## NiAl in Pm-3m, free-standing 0.74 nm thick (111) film, 9 atomic layers, both faces Al-terminated, 300 K, current along [10-1]
PBEsol on rescaled r²SCAN geometries results
remark: not checked against measurements
ballistic conductance per width: 9.69 G₀/nm
ballistic conductance per cross-sectional area: 1.01 ×10¹⁵ S/m²
ratio to the bulk's ballistic conductance per area: 0.979
ratio to the bulk's conductivity (at the same constant relaxation time): 0.718